DFT results

Compound  Case  Theory  Remark  EA [eV]
PtSSe  sheet, +2% biaxial strain in its plane  DFT (LDA)  -  4.74
W2MoS6  sheet, +2.4% uniaxial strain in its plane, at right angles to a shortest lattice vector  DFT-PBE  -  4.05
ordered SnSe0.5Te1.5  isolated sheet  DFT-PBEsol  doubtful  4.57
ordered Sn0.5Ge0.5Te  isolated sheet, +4% biaxial strain in its plane  revPBE  doubtful  3.45
hafnium diselenide  isolated sheet  DFT-HSE06  -  4.81
ZrMo2O8  sheet, +1% biaxial strain in its plane  DFT (LDA)  -  5.80
Cl2IPSc2  isolated sheet  DFT-PBE  -  3.69
ordered Hf0.5Zr0.5S2  isolated sheet, on the lattice of HfTiS4  DFT-r2SCAN  -  5.36